According to r2SCAN, orthorhombic La2IrIn8 [Cmmm] has an electronic density of states near the Fermi level (within about 0.4 eV) of 0.385 states/eV per atom.
At the PBEsol level, the (101) surface of Ti2TaCo3 [P4/mmm] (8.2 Å film) shows a surface formation energy of 2.65 J m⁻².
At the HSE06 level, the cubic Mg2NiAg(110) surface [Fm-3m] (11.1 Å thick film) (remark: doubtful: it includes the strain energy of another functional's geometry) shows a surface formation energy of 1.03 J m⁻².
At the PET-OMAD-S (machine-learned potential) level, substitutional tellurium on the phosphorus site (Te_P) (site 2 of 6) in monoclinic ordered W0.25Mo0.75P1.5As0.5 [Cm] (sublattice concentration 1/18) shows a substitution energy E_sub of 2.41 eV.
According to HSE06, B2 LuCd has a theoretical band gap Eg of 0.00 eV.
At the HSE06 level, a neutral missing aluminum atom (V_Al) (site 2 of 4) in rhombohedral In3Al4P4Sb3 [R3m] (vs. pure elements, 42 atoms/cell) (remark: doubtful: it includes the strain energy of another functional's geometry) shows a defect formation enthalpy ΔHf of 1.50 eV.
According to AM05, the tetragonal Ti2TaMn3(110) surface [P4/mmm] (8.4 Å thick film) (remark: doubtful: it includes the strain energy of another functional's geometry) has a surface formation energy of 3.17 J m⁻².
According to HISS, a sheet of GaTe [R-3m] (3 layers) (remark: doubtful: this k-mesh is coarse for a metal) has an ionization potential (IP) of 5.38 eV. Experiment gives GaTe (C2/m) an ionisation energy of 4.95 eV.